NH on P's site in free-standing monolayer phosphorene
functional: r2SCAN+rVV10
remark: such values missed their lab check
transition level ε(+1/0) measured from the VBM: -0.30 eV
transition level ε(+1/0) measured down from the CBM: 1.33 eV
vacuum-referenced (+1/0) charge transition level: -5.50 eV
transition level ε(0/-1) measured from the VBM: 0.78 eV
transition level ε(0/-1) measured down from the CBM: 0.26 eV
vacuum-referenced (0/-1) charge transition level: -4.42 eV

β-silicon nitride, Sb substituting for N (SbN), N site with 3 Si ligands, mean bond length 1.74 Å, net spin moment 1 μB when the charge is -3 and 0 μB when it is -4
functional: r2SCAN
remark: it has rearranged away from the named sites; one charge is never the lowest (negative U); an unsure charge correction; this method missed its lab check
transition level ε(-3/-4) measured from the VBM: 4.46 eV
transition level ε(-3/-4) measured down from the CBM: 0.52 eV

HZO (No. 65), interstitial P atom (P_i)
functional: r2SCAN with HSE06 band edges
remark: a lower state may be missing; the host's gap may be too narrow; the carriers probably lie mostly on the host's atoms
transition level ε(-1/-3) measured from the VBM: 3.81 eV
transition level ε(-1/-3) measured down from the CBM: 1.49 eV

4H-silicon carbide, interstitial Ir atom (Ir_i), M_tot = 1 μ_B at q = 0, M_tot = 0 μ_B at q = -1
functional: r2SCAN
remark: this method missed its lab check
transition level ε(0/-1) measured from the VBM: 1.61 eV
transition level ε(0/-1) measured down from the CBM: 1.00 eV

an extra Bi atom in fluorosilicate glass (SiOF) with 7% F, mean over cells' lowest sites
functional: PBEsol on r2SCAN geometries
remark: not checked against measurements; the glass is a bond-switching model
transition level ε(+2/+1) measured from the VBM: 1.66 eV
transition level ε(+1/0) measured from the VBM: 3.00 eV
transition level ε(0/-1) measured from the VBM: 4.98 eV

an extra Ni atom in hydrogenated amorphous silicon carbonitride (SiCN:H) with 39% H, mean over cells' lowest sites
functional: PBEsol on r2SCAN geometries
remark: not checked against measurements; the glass is a bond-switching model; this method may prefer other sites
transition level ε(+2/+1) measured from the VBM: 0.07 eV

A-lanthana, Er substituting for La (ErLa)
functional: HSE06
remark: r2SCAN misplaces the host's 4f levels; the host's gap may be too narrow; the carriers may be the host's own
transition level ε(0/-1) measured from the VBM: 4.96 eV
transition level ε(0/-1) measured down from the CBM: 0.32 eV

h-boron nitride (No. 194), Ce substituting for B (CeB)
functional: G0W0@r2SCAN + r2SCAN+rVV10 relaxation energies
remark: less sure for a partly filled d or f shell; the host's gap may be too narrow; a doubtful quasiparticle; not converged with the cell's size; not checked against measurements
transition level ε(+1/0) measured from the VBM: 2.37 eV